Simulation summary

- Mg5Sn3(CN2)2N6 (R-3m, No. 166): HSE06 calculated energy band gap 3.57 eV
- TlAuS (Cmce, No. 64): G0W0 with spin-orbit coupling calculated energy band gap 0.74 eV